Calculated properties

Calculations on the Y-Cu-Zn-Al compound YCuZnAl [R3m] (at the lattice parameters of CaCuZnAl) with MS2 yield a calculated band gap of 0.00 eV.
With r²SCAN, we obtain for lithium gold silicide (Li2AuSi) [F-43m] a phonon-limited resistivity at 300 K of 10.4 μΩ cm.
With PBEsol+DMFT, we obtain for Ru2Cu [I4/mmm] a largest lasting moment of a d shell in the paramagnet of 0.140 μB, a largest instantaneous moment of a d shell of 1.595 μB and a mass enhancement of the quasiparticles of 1.228.
With HSE06, we obtain for silver arsenide (Ag3As11) [Cm] (+2% equibiaxial strain in (001), other strain components zero) a lowest optical phonon at the zone centre (negative if imaginary) of 36.52 cm⁻¹.
Calculations on ordered Sr0.5Ca0.5Cd2O3 [C2] with MACE-MPA-0+D3(BJ) (machine-learned potential) yield a transverse speed of sound in a polycrystal of 2.686 km/s and an elastic Debye temperature of 372.1 K.
With PET-OMAD-S (machine-learned potential), we obtain for InAl3N3Sb [Pm] a volume of 15.3 Å³/atom.
Calculations on Rb2PdF5 [P4/mmm] (-2.4% biaxial strain in the (100) plane) with rev-vdW-DF2 yield a volume of 19.0 Å³/atom.
Calculations on BIn3N3P [Amm2] with PBEsol+D3(BJ) yield a calculated band gap of 0.00 eV.